When CrB-type YGe (space group Cmcm) is calculated with LDA, the volume is 21.4 Å³ per atom.

When VGa$_{3}$ (space group No. 139) is calculated with HSE06, the volume is 14.4 Å³ per atom.

We ran GGA-PBEsol on rock salt tin monoarsenide (space group No. 225) (under an applied pressure of 2 GPa) and found that its volume is 22.7 Å³ per atom.

We ran r²SCAN on Ba$_{4}$Co$_{2}$Ag$_{2}$CN (space group No. 139) and found that its volume is 24.3 Å³ per atom.

When Ti$_{6}$PdIn (space group No. 200) is calculated with GGA-PBEsol, the volume is 16.4 Å³ per atom.

We ran r²SCAN on ZnCd$_{5}$Te$_{6}$ (space group No. 146) and found that its volume is 34.1 Å³ per atom.

When RbZnInBr$_{6}$ (space group No. 149) is calculated with PET-OMAD-S (machine-learned potential), the volume is 34.2 Å³ per atom.

We ran r²SCAN on Ga$_{2}$AlNP$_{2}$ (space group No. 156) (under biaxial strain of +1% in the (0001) plane) and found that its volume is 17.4 Å³ per atom.